First-principles data

* ordered In0.5Ga0.5S, neutral sulfur vacancy (VS) (next to 3 In) in a sheet, 36-atom cell, from the pure elements: MACE-MPA-0 (machine-learned potential) ΔE_f 1.85 eV
* monoclinic ZrO2, (001)-oriented surface, 10.6 Å film: GGA-PBEsol (remark: doubtful: it includes the strain energy of another functional's geometry) specific surface energy 1.52 J m⁻²; vs observed: ZrO2 (monoclinic, P21/c): mean surface energy 2.9 J/m² (surface enthalpy, hydrated surface, averaged over facets, calorimetry on nanoparticles)
* 4H-ZnSe in P6_3mc, (10-10)-oriented surface, 3.5 Å film: HSE06@PBE electron affinity 3.32 eV; vs observed: ZnSe (cubic, F-43m): electron affinity 4.09 eV
* ordered Mg0.75Cd0.25O in Pm-3m, neutral magnesium vacancy (VMg), 32-atom cell: PBE+D3(BJ) calculated largest spacing between adjacent energy levels near the Fermi level 1.770 eV, calculated energy of the lowest unoccupied state relative to the highest occupied state 0.000 eV